Calculated properties

BLYP run on AgAu3Bi4O8 (space group R-3m) (remark: doubtful: it includes the strain energy of another functional's geometry) finished: formation energy from the elements = -0.76 eV/atom
GGA-PBEsol run on Ru2Co3Ag3 (space group Pmm2, no. 25) finished: formation energy from the elements = 0.54 eV/atom